First-principles data

r²SCAN run on rock-salt rubidium fluoride [Fm-3m] finished: vibrational Helmholtz free energy at 50 K = 23 meV atom⁻¹, vibrational Helmholtz free energy at 100 K = 18 meV atom⁻¹, vibrational Helmholtz free energy at 200 K = -7 meV atom⁻¹, vibrational Helmholtz free energy at 298 K = -43 meV atom⁻¹, vibrational Helmholtz free energy at 600 K = -198 meV atom⁻¹, vibrational Helmholtz free energy at 1000 K = -463 meV atom⁻¹
r²SCAN run on rhombohedral molybdenum diboride finished: vibrational Helmholtz free energy at 50 K = 92 meV atom⁻¹, vibrational Helmholtz free energy at 100 K = 91 meV atom⁻¹, vibrational Helmholtz free energy at 200 K = 87 meV atom⁻¹, vibrational Helmholtz free energy at 298 K = 77 meV atom⁻¹, vibrational Helmholtz free energy at 600 K = 17 meV atom⁻¹, vibrational Helmholtz free energy at 1000 K = -115 meV atom⁻¹
r2SCAN+U run on nickel selenate (NiSeO4) [Cmcm] finished: vibrational Helmholtz free energy at 50 K = 75 meV atom⁻¹, vibrational Helmholtz free energy at 100 K = 74 meV atom⁻¹, vibrational Helmholtz free energy at 200 K = 66 meV atom⁻¹, vibrational Helmholtz free energy at 298 K = 51 meV atom⁻¹, vibrational Helmholtz free energy at 600 K = -30 meV atom⁻¹, vibrational Helmholtz free energy at 1000 K = -191 meV atom⁻¹
r2SCAN+rVV10 run on PtP2O6F2 [P-3] finished: vibrational Helmholtz free energy at 50 K = 93 meV atom⁻¹, vibrational Helmholtz free energy at 100 K = 92 meV atom⁻¹, vibrational Helmholtz free energy at 200 K = 84 meV atom⁻¹, vibrational Helmholtz free energy at 298 K = 71 meV atom⁻¹, vibrational Helmholtz free energy at 600 K = -2 meV atom⁻¹, vibrational Helmholtz free energy at 1000 K = -149 meV atom⁻¹
r2SCAN+U run on MnZr4(PO4)6 [R-3] finished: vibrational Helmholtz free energy at 50 K = 90 meV atom⁻¹, vibrational Helmholtz free energy at 100 K = 89 meV atom⁻¹, vibrational Helmholtz free energy at 200 K = 81 meV atom⁻¹, vibrational Helmholtz free energy at 298 K = 66 meV atom⁻¹, vibrational Helmholtz free energy at 600 K = -10 meV atom⁻¹, vibrational Helmholtz free energy at 1000 K = -163 meV atom⁻¹
r²SCAN run on Mg3SeO6 [R-3] finished: vibrational Helmholtz free energy at 50 K = 79 meV atom⁻¹, vibrational Helmholtz free energy at 100 K = 79 meV atom⁻¹, vibrational Helmholtz free energy at 200 K = 74 meV atom⁻¹, vibrational Helmholtz free energy at 298 K = 62 meV atom⁻¹, vibrational Helmholtz free energy at 600 K = -5 meV atom⁻¹, vibrational Helmholtz free energy at 1000 K = -149 meV atom⁻¹
r²SCAN run on takedaite (calcium orthoborate) finished: vibrational Helmholtz free energy at 50 K = 89 meV atom⁻¹, vibrational Helmholtz free energy at 100 K = 88 meV atom⁻¹, vibrational Helmholtz free energy at 200 K = 80 meV atom⁻¹, vibrational Helmholtz free energy at 298 K = 66 meV atom⁻¹, vibrational Helmholtz free energy at 600 K = -9 meV atom⁻¹, vibrational Helmholtz free energy at 1000 K = -161 meV atom⁻¹
r²SCAN run on GdCoSi [P4/nmm] finished: vibrational Helmholtz free energy at 50 K = 40 meV atom⁻¹, vibrational Helmholtz free energy at 100 K = 37 meV atom⁻¹, vibrational Helmholtz free energy at 200 K = 21 meV atom⁻¹, vibrational Helmholtz free energy at 298 K = -5 meV atom⁻¹, vibrational Helmholtz free energy at 600 K = -124 meV atom⁻¹, vibrational Helmholtz free energy at 1000 K = -341 meV atom⁻¹
r2SCAN+rVV10 run on CaAl2Si2-type BaMg2As2 finished: vibrational Helmholtz free energy at 50 K = 31 meV atom⁻¹, vibrational Helmholtz free energy at 100 K = 27 meV atom⁻¹, vibrational Helmholtz free energy at 200 K = 8 meV atom⁻¹, vibrational Helmholtz free energy at 298 K = -22 meV atom⁻¹, vibrational Helmholtz free energy at 600 K = -157 meV atom⁻¹, vibrational Helmholtz free energy at 1000 K = -396 meV atom⁻¹
r²SCAN run on silver(I) arsenate (Ag3AsO4) [R3c] finished: vibrational Helmholtz free energy at 50 K = 50 meV atom⁻¹, vibrational Helmholtz free energy at 100 K = 45 meV atom⁻¹, vibrational Helmholtz free energy at 200 K = 24 meV atom⁻¹, vibrational Helmholtz free energy at 298 K = -5 meV atom⁻¹, vibrational Helmholtz free energy at 600 K = -132 meV atom⁻¹, vibrational Helmholtz free energy at 1000 K = -358 meV atom⁻¹
r²SCAN run on SrAl2C2 [P-3m1] finished: vibrational Helmholtz free energy at 50 K = 70 meV atom⁻¹, vibrational Helmholtz free energy at 100 K = 69 meV atom⁻¹, vibrational Helmholtz free energy at 200 K = 62 meV atom⁻¹, vibrational Helmholtz free energy at 298 K = 48 meV atom⁻¹, vibrational Helmholtz free energy at 600 K = -30 meV atom⁻¹, vibrational Helmholtz free energy at 1000 K = -189 meV atom⁻¹
r2SCAN+U run on CaCoTeO6 [C2] finished: vibrational Helmholtz free energy at 50 K = 76 meV atom⁻¹, vibrational Helmholtz free energy at 100 K = 74 meV atom⁻¹, vibrational Helmholtz free energy at 200 K = 67 meV atom⁻¹, vibrational Helmholtz free energy at 298 K = 54 meV atom⁻¹, vibrational Helmholtz free energy at 600 K = -22 meV atom⁻¹, vibrational Helmholtz free energy at 1000 K = -177 meV atom⁻¹